Simulation summary

crystal, space group, case, theory, result
YCsO2, P6_3/mmc, -, PBEsol, median of the optical transition energies 8.472 eV
BaGe3Te4, Pm, -, r2SCAN, median of the optical transition energies 2.936 eV
orthorhombic germanium monosulfide, -, [010]–[001] shear strain: +1.8%, HSE06+BSE, median of the optical transition energies 4.198 eV
silver metavanadate (AgVO3), C2/m, lattice fixed to that of AgTaO3, PBEsol, median of the optical transition energies 4.411 eV
calcium fluorosilicate (CaSiF6), R-3, +1% uniaxial strain parallel to [0001], PBEsol, "median of the optical transition energies 16.42 eV; σ (uniaxial, tension positive) 0.352 GPa"
Rb2TeO2F4, I4/m, -1.5% uniaxial strain parallel to [100], r2SCAN, median of the optical transition energies 12.83 eV
K2MgCl2I2, I4/mmm, at 1.5 GPa, PBEsol, median of the optical transition energies 7.880 eV
cubic perovskite potassium niobium oxide, -, -, rMGGAC, median of the optical transition energies 5.712 eV
GaAl4N2P3, I-4m2, -, r2SCAN+D4, median of the optical transition energies 5.634 eV
CaCdC2O6, R-3, -, PBEsol, median of the optical transition energies 9.884 eV
Ca2AuO2I, R-3m, (10-10)-plane biaxial strain: +1.5%, r2SCAN, median of the optical transition energies 6.967 eV; strain energy Es 2.803 meV per atom; average of the two in-plane principal stresses (tension taken as positive) 1.491 GPa
SeO2, P42/mbc, -3.6% uniaxial strain along [100], r2SCAN+D3(BJ), "median of the optical transition energies 7.227 eV; strain energy Es 1.709 meV per atom; σ (uniaxial, tension positive) -0.865 GPa"